First-principles data

When a nitrogen-on-oxygen substitution paired with a nitrogen-on-oxygen substitution (N_O–N_O) in monoclinic hafnium dioxide (on the O site with 3 Hf neighbours at a mean 2.08 Å and the O site with 3 Hf neighbours at a mean 2.08 Å, net spin 1 μB at charge +3 and 2 μB at charge +2, in a metastable form at charge +2) is calculated with r²SCAN (remark: it has rearranged away from the named sites; such barriers missed their lab check, and real ones can be far lower), the classical barrier for electron capture at charge state +3 (configuration-coordinate diagram) is 0.91 eV and the Marcus electron-capture barrier, q = +3 is 0.55 eV.
We ran binary-encounter-Bethe (BEB) theory on G0W0 levels//ωB97X-D3(BJ) on gaseous In(AsH3) (name: (arsine)indium) (remark: not checked against measurements) and found that its Maxwellian electron-impact ionization rate coefficient at Te = 2 eV is 3.4e-15 m³/s, its Maxwellian electron-impact ionization rate coefficient at Te = 3 eV is 1.2e-14 m³/s, its Maxwellian electron-impact ionization rate coefficient at Te = 5 eV is 3.9e-14 m³/s and its Maxwellian electron-impact ionization rate coefficient at Te = 10 eV is 1.2e-13 m³/s.
When the reaction GeH4(g) → GeH3* + H* (dissociative adsorption; GeH3 goes to the N atom and H to the In atom) at two top atoms that face each other across a trough (bare In and bare N) on clean InN(10-10) surface (1.61 nm² cell) is calculated with HSE06-D3(BJ)//r2SCAN+rVV10 (remark: r2SCAN+rVV10 missed its lab check on barriers), the transition-state energy relative to the adsorbed state is 0.15 eV, the transition state energy with respect to the isolated reactants is -0.39 eV, the Ea,rev is 1.29 eV and the overall kinetic barrier (largest cumulative energy climb between any state and a later one) is 0.15 eV.
We ran GGA-PBEsol on a Pt monomer on Ag(110) (remark: the same calculation in r2SCAN+rVV10 missed its lab check on barriers; the adatom is metastable, as it's lower once it enters or rearranges the surface) and found that its surface migration energy by the hopping mechanism, second easiest direction is 2.019 eV and its adatom–substrate atom exchange barrier is 0.306 eV.
When a C atom (in a molecule with no bond to the surface; bonded to H and 2 C; one of 5 alike) of intact adsorbed aniline on Si(100)-(2×1) with every dimer capped by one OH and one H, the OH groups aligned on one side of the row (coverage 0.85 per nm²) is calculated with r2SCAN ΔSCF on r2SCAN+rVV10 geometries (remark: not checked against measurements; the surface is metastable, as it has a lower form), the C 1s XPS binding-energy shift w.r.t. C bonded to H and 2 C in gas-phase benzenamine, averaged over 5 such atoms is -0.71 eV, the initial-state part of the C 1s shift (relative to C bonded to H and 2 C in gaseous aniline, a mean over 5 such atoms) is 0.38 eV and the final-state (screening) part of the C 1s shift (relative to C bonded to H and 2 C in gaseous aniline, a mean over 5 such atoms) is -1.09 eV.
When gaseous CH3OSi(OCH3)(PH2)OCH3 is calculated with ωB97X-D3(BJ), the molecular dipole moment is 1.52 D.
We ran r2SCAN+rVV10 on the reaction O-BMe2* + O3 → O-BMe(OOOMe)* (oxidant's insertion; following O-H* + BMe3 → O-BMe2* + CH4; the grafted B is bonded to one O of the surface) on silanol-terminated SiO2(101) in the α-cristobalite structure, αOH = 4.9 OH/nm² (single silanols only) (1.63 nm² cell) (remark: other bonds change too) and found that its d(B–O) at the TS (bond formed) is 2.03 Å, its d(C–O) at the TS (bond formed) is 4.02 Å, its TS bond length of the B–C bond that is cleaved is 1.61 Å and its lower bound on the size of the imaginary frequency along the reaction coordinate at the TS is 239 cm⁻¹.
When an O atom (bonded to 1 Ga and 3 Zn; 3.22 Å from the defect) at an O vacancy with one H 3.6 Å away (charge -1; as H on metal; the missing O was bonded to 2 In and 1 Ga; the metals nearest to the vacant site are Zn at 1.5 Å, In at 1.9 Å, Zn at 2.1 Å, Zn at 2.6 Å and Ga at 3.0 Å) in melt-quenched amorphous InGaZnO4 (quench rate 270 K/ps) is calculated with LAK on r2SCAN geometries (remark: such values missed their lab check; a learned potential made the glass; metals trap two of the electrons, and in HSE06 such forms are almost never as stable as charge +1; includes a lasting rearrangement of the glass), the ¹⁷O C_Q is -2.18 MHz.
When a near-interface N dangling bond back-bonded to two Si for Si2N2O on Si(001) (4.7 Å into the amorphous Si2N2O from interface 2, total charge 0, reaction: N• + H2 → N-H + H) is calculated with r2SCAN + transition-state theory with a kT/h prefactor (remark: one path at one site in one model; the released atom ends up bonded, not free; r2SCAN's zero-point terms may not suit the hybrids; not checked against measurements), the log10 kr (s⁻¹, ZPE-corrected, T = 125 °C) is 1.6 and the log10 kr (s⁻¹, ZPE-corrected, T = 400 °C) is 6.5.
When the reaction Si-H + H2S → Si-SH + H2 of one molecule with one Si-H bond in hydrogenated amorphous silicon-carbon alloy (a-SiC:H) with 42 at.% H (model composition Si40C44H60) (at one 1.49 Å bond picked for a low product, with the attacked Si bonded to 1 H and 3 C, and the leaving H to 1 Si) is calculated with rev-vdW-DF2 on r2SCAN+rVV10 geometries (remark: not checked against measurements; the glass is a bond-switching model), the energy of the molecular precursor state relative to the gas-phase molecule plus the empty glass is 0.70 eV.
We ran r²SCAN on an extra Ca atom in borosilicate glass with four B to 15 Si (charge +1, Fermi level at mid-gap, mean over cells' lowest sites) (remark: not checked against measurements; the glass is a bond-switching model; charge or spin leaves the guest in some cells) and found that its solution energy relative to bulk Ca is -0.64 eV and its E_sol (ref. free Ca atom) is -2.75 eV.
When the reaction Al-N + H2S → Al-SH + H-N of one molecule with one Al-N bond in vitreous AlN (at one 1.81 Å bond picked for a low transition state and for a low product, with the attacked Al bonded to 4 N, and the leaving N to 4 Al at angles of 86°, 109° and 126° to the bond) is calculated with PBE0-D3(BJ) on r2SCAN+rVV10 geometries (remark: the same calculation in r2SCAN+rVV10 missed its lab check on reaction energies; a learned potential made the glass; other bonds change too; the search is unsure in glasses with a metal; the attacked bond doesn't fully break), the reaction energy relative to the gas-phase molecule and the pristine glass (negative = exothermic) is -0.32 eV.
When a carbon-on-oxygen substitution paired with a chlorine-on-oxygen substitution (C_O–Cl_O) in monoclinic zirconium oxide (charge 0, spin 1/2, on the O site with 4 Zr at a mean 2.21 Å and the O site with 3 Zr at a mean 2.09 Å, about C1 symmetry, nucleus: O with 4 Zr at 2.14 to 2.36 Å, 2.76 Å from the atom with the most spin) is calculated with r2SCAN on HSE06 geometries (remark: this charge is never the stable one), the ¹⁷O CQ is -0.93 MHz and the net spin within the atom's Voronoi cell is 0.016 electrons.
We ran r²SCAN on cleavage on the (10-10) plane of AuSn (P63/mmc) (NiAs-type structure, cut between atomic planes 1.26 Å apart, with Sn outermost on both sides) and found that its energy per unit area to pull the two half-crystals rigidly apart by 0.15 Å is 0.048 J/m2, its energy per unit area to pull the two half-crystals rigidly apart by 0.3 Å is 0.153 J/m2, its energy per unit area to pull the two half-crystals rigidly apart by 0.45 Å is 0.279 J/m2, its energy per unit area to pull the two half-crystals rigidly apart by 0.6 Å is 0.408 J/m2, its energy per unit area to pull the two half-crystals rigidly apart by 0.8 Å is 0.566 J/m2 and its energy per unit area to pull the two half-crystals rigidly apart by 1.05 Å is 0.734 J/m2.
When a Ga atom (bonded to 4 O; 3.73 Å from the defect) at interstitial H (charge +1; as a hydroxyl; nearest metals Ga at 2.3 Å, Ga at 2.4 Å, Zn at 2.5 Å, Zn at 2.6 Å and Ga at 3.1 Å) in amorphous mixed oxide of indium, gallium and zinc in the atomic proportions 1:4:1 is calculated with r²SCAN (remark: such values missed their lab check; a learned potential made the glass), the ⁷¹Ga C_Q is -11.8 MHz and the ηQ is 0.52.
When dinickel silicide (Pnma) (Co2Si-type structure, axes b < a < c, in shear on (101) along [010], other stresses relaxed) is calculated with r²SCAN, the lowest zone-center optical phonon frequency at 17.5% shear strain (negative if imaginary) is 2.53 THz.
We ran G0W0@ωB97X-D3(BJ)//ωB97X-D3(BJ) on gaseous RuCp(allyl) (name: (allyl)(cyclopentadienyl)ruthenium) (remark: not checked against measurements) and found that its IE of occupied level 1, numbered from the top with degenerate levels merged is 7.0 eV, its IE of occupied level 2, numbered from the top with degenerate levels merged is 7.3 eV, its IE of occupied level 3, numbered from the top with degenerate levels merged is 7.8 eV, its IE of occupied level 4, numbered from the top with degenerate levels merged is 8.4 eV, its IE of occupied level 5, numbered from the top with degenerate levels merged is 9.7 eV and its IE of occupied level 6, numbered from the top with degenerate levels merged is 10.0 eV.
When a Mg monomer on Au(111) is calculated with r2SCAN+rVV10, the d(ad–Au), shortest, most stable site is 2.60 Å, the height h at the preferred adsorption site, above the top atom of the clean surface is 1.92 Å, the QTAIM (Bader) charge at the minimum-energy site is 1.31 e, the absolute value of the Hirshfeld-projected spin moment on the adatom, most stable site is 0.00 Bohr magnetons and the hcp versus fcc hollow energy difference, hcp minus fcc is -0.004 eV.
We ran HSE06 on r2SCAN geometries on an O atom (bonded to 2 In and 1 Zn; 2.77 Å from the defect) at interstitial H (charge -1; as a hydroxyl; nearest metals Zn at 2.4 Å, Zn at 2.5 Å, In at 2.7 Å, In at 2.8 Å and In at 3.0 Å) in amorphous In-Zn oxide (In:Zn = 2:1) (remark: such values missed their lab check; a learned potential made the glass; metals trap two of the electrons, and in HSE06 such forms are almost never as stable as charge +1; includes a lasting rearrangement of the glass; the sign means little, as η is near 1) and found that its ¹⁷O C_Q is -3.00 MHz.
When the reaction Ca-O + H2 → Ca-H + H-O of one molecule with one Ca-O bond in vitreous CaMgSi2O6 (at one 2.36 Å bond picked as typical, with the attacked Ca bonded to 6 O, and the leaving O to 1 Si, 1 Mg and 1 Ca at angles of 104° and 129° to the bond, in the product) is calculated with r2SCAN+rVV10 (remark: a learned potential made the glass; other bonds change too; the attacked bond doesn't fully break), the Bader atomic charge Q of the attacked calcium centre is 1.61 e, the net Bader charge on the departing O is -1.53 e, the net Bader charge on the reacting molecule's attacking H is -0.74 e and the Bader charge of the transferred hydrogen is 0.67 e.
We ran r²SCAN on Cu substituting for Ir at the metastable form of the coincidence interface of IrAl(110) with O-terminated α-quartz SiO2(0001) (most stable site, one solute atom per 1.27 nm², matched at 10:6 surface cells, rotated by 0°, SiO2 strained by 1.4% and -0.6%) (remark: an idealized interface, with no sites tried inside the SiO2; the partner has distorted; the clean interface may be only metastable; the host has moments that may be an artifact) and found that its d_min(Cu-Ir) at the Cu solute is 2.56 Å, its d_min(Cu-Al) at the Cu solute is 2.77 Å, its d_min(Cu-O) at the Cu solute is 3.54 Å, its atoms-in-molecules (AIM) charge of the Cu solute atom is 0.17 e and its V_Vor(Cu solute) is 17.7 Å³.
We ran LAK with a full core hole on r2SCAN geometries on an O atom (neighbours Ga at 1.79 Å (which has 4 O), Ga at 1.82 Å (4 O); 3.7 Å from the defect) at an O vacancy (charge +2; the missing O was bonded to 4 Ga; nearest metals Ga at 2.2 Å, Ga at 2.2 Å, Ga at 2.5 Å, Ga at 2.7 Å and Ga at 3.5 Å) in non-crystalline In-Ga oxide of metal composition In:Ga = 1:5 (1 eV broadening, energy scale calibrated to ZnO's measured peak) (remark: such values missed their lab check; a learned potential made the glass) and found that its X-ray absorption onset E_onset at the O K edge (0.25 Mb criterion) is 531.62 eV, its intensity-weighted mean energy of the O K-edge absorption (528–548 eV) is 538.31 eV, its position of the 1st of 4 absorption peaks at the O K edge is 535.0 eV, its energy position of oxygen K-edge XANES peak 2 of 4 is 538.9 eV, its position of the 3rd of 4 oxygen K-edge X-ray absorption peaks is 543.1 eV and its O K-edge XAS peak position (4th of 4 peaks) is 546.5 eV.
We ran transition-state theory on rev-vdW-DF2//r2SCAN+rVV10 on the reaction AsH* → As* + H* (decomposition of an adsorbed fragment; the group's H moves to a surface Ge atom that is two bonds from its site) bridging the two atoms of one dimer (Ge and Ge) on otherwise clean Si(001)-(2×1) surface whose top layer is Ge (2.36 nm² cell) (remark: r2SCAN+rVV10 missed its lab check on barriers; the path was followed in a higher electronic state) and found that its decadic logarithm of the unimolecular rate constant in s⁻¹ for barrier crossing at 400 °C is 6.6, its decadic logarithm of the unimolecular rate constant in s⁻¹ for barrier crossing at 600 °C is 8.1, its decadic logarithm of the unimolecular rate constant in s⁻¹ for barrier crossing at 800 °C is 9.1 and its decadic logarithm of the unimolecular rate constant in s⁻¹ for barrier crossing at 1000 °C is 9.7.
When an O atom (of a hydroxyl; neighbours In at 2.15 Å (which has 6 O), In at 2.24 Å (6 O), In at 2.39 Å (5 O); H at 0.981 Å; 0.98 Å from the defect) at interstitial H (charge +1; as a hydroxyl; nearest metals Ga at 2.6 Å, In at 2.6 Å, Ga at 2.7 Å, In at 2.8 Å and In at 3.0 Å) in amorphous mixed oxide of indium, gallium and zinc in the atomic proportions 2:3:1 (1 eV broadening, energy scale calibrated to ZnO's measured peak) is calculated with r2SCAN with a full core hole (remark: such values missed their lab check; a learned potential made the glass), the X-ray absorption onset E_onset at the O K edge (0.25 Mb criterion) is 533.39 eV, the intensity-weighted mean energy of the O K-edge absorption (528–548 eV) is 539.30 eV, the position of the 1st of 2 absorption peaks at the O K edge is 538.2 eV and the energy position of oxygen K-edge XANES peak 2 of 2 is 543.6 eV.
We ran rev-vdW-DF2 on the dissociation step H2(a) → 2 H(a) over Ru(0001) with an adlayer of 9.8 NH per nm² (1.02 nm² cell) (remark: the layer rearranges into a higher form than its reference, and a lower one may exist; getting through the layer probably has a higher barrier) and found that its H–H distance at the transition state (breaking bond) is 1.06 Å, its ν_imag of the transition state (magnitude, slab frozen) is 591 cm⁻¹, its transition-state net Bader charge of the adsorbate is -0.15 e and its ΔZPE‡ (forward) is -0.02 eV.
We ran GGA-PBEsol on magnesium-doped ZrO2 in the polar Pca2_1 phase, Mg on 6.25% of cation sites with compensating V_O on 3.12% of O sites ((001) film at 0% biaxial strain, one quasi-random Zr30Mg2O62 cell, uniform polarization reversal with the polar and spacer layers swapping roles) (remark: the same calculation in r2SCAN+rVV10 missed its lab check; the polar phase is strongly distorted; real films switch at far lower fields) and found that its intrinsic switching field from the maximum slope of the energy path, forward is 5.1 MV/cm and its ideal coercive field from the steepest point of the switching energy profile, backward is 2.0 MV/cm.
We ran GGA-PBEsol on a coherent, periodic (111) multilayer of perovskite-phase SrZrO3 and BaZrO3 (3 and 1 cation planes in turn, stress-free, space group P21, pseudocubic axes a ≤ b ≤ c) (remark: the same calculation in r2SCAN+rVV10 missed its lab check; the cell is polar, so this may be a frozen ferroelectric's response) and found that its soft-mode wavenumber along a is 113 cm⁻¹, its ω_soft (E ∥ b) is 127 cm⁻¹, its wavenumber of the soft transverse optical phonon polarised along c is 127 cm⁻¹, its ratio of the soft-mode dielectric strength to the ionic permittivity along a is 0.22, its Δε_soft/ε_ion along b is 0.19 and its soft-mode fraction of the ionic dielectric constant along c is 0.19.
We ran DD-PBE0 on HSE06 geometries on a lithium-on-magnesium substitution paired with a sodium-on-magnesium substitution (Li_Mg–Na_Mg) in rock-salt magnesia (charge 0, spin 1, about C2v symmetry, nucleus: Mg with 6 O at 2.02 to 2.14 Å, 2.14 Å from the atom with the most spin, mean of 2 alike) (remark: HSE06, which gave the structure, may spread the hole too far; the isotropic part lacks core polarization) and found that its ²⁵Mg isotropic hyperfine coupling constant is 2.51 MHz and its anisotropic ²⁵Mg hyperfine coupling constant b (A∥ = a + 2b) is -0.39 MHz.
We ran RPBE on Nb/c-TaN(100) (single adatom, clean distorted surface) (unreacted with the surface) (remark: the same calculation in r2SCAN+rVV10 missed its lab check; rests on an intact structure that is metastable against reacting with the surface; a soft, vacancy-free slab, unlike the real crystal) and found that its Eb = E_slab + E_atom − E_slab+atom is 3.73 eV.
When the reaction O-SnI3* + H2O → O-SnI2(OH)* + HI (co-reactant's ligand exchange; following O-H* + SnI4 → O-SnI3* + HI; the grafted Sn is bonded to one O and one OH of the surface) on hydroxylated rutile SnO2(110), with 4.7 terminal OH and 4.7 bridging OH per nm² (1.29 nm² cell) is calculated with r2SCAN+rVV10 (remark: sensitive to the slab's thickness), the top of the slab's occupied states referenced to vacuum before the step is -6.83 eV, the pre-reaction slab LUMO (vs. vacuum) is -5.77 eV, the E_HOMO − E_vac of the slab after the reaction step with any gaseous product removed is -6.84 eV and the slab LUMO energy relative to vacuum after the reaction step (any gaseous product removed) is -5.68 eV.
We ran DD-RSH-CAM on a lithium-on-niobium substitution (Li_Nb) in B-niobia and found that its transition level ε(-1/+1) measured from the VBM is 2.09 eV and its transition level ε(-1/+1) measured down from the CBM is 2.73 eV.
We ran r2SCAN+rVV10 on antipolar orthorhombic Pbca ZrO2 with cation fractions of 3.12% aluminum and 3.12% vanadium (stress-free, one quasi-random Zr30AlVO64 cell) and found that its V per cation is 33.22 Å³.